{"formula": "MnCuZn6", "sg": "P4/mmm", "xc": "r²SCAN", "total magnetic moment per atom [μB/atom]": 0.43}
{"formula": "FeTaF6", "sg": "Fm-3m", "xc": "r²SCAN+rVV10", "total magnetic moment per atom [μB/atom]": 0.38}
{"formula": "FeGaSi", "sg": "F-43m", "case": "on the lattice of FeGaGe", "xc": "HSEsol", "remark": "doubtful: the cells may be in different spin or electronic states, so their differences needn't come from the stated change", "total magnetic moment per atom [μB/atom]": 0.70}
{"formula": "CaCoOS", "sg": "Cmc21", "case": "+3% shear strain between [010] and [100]", "xc": "vdW-DF-cx", "total magnetic moment per atom [μB/atom]": 0.00}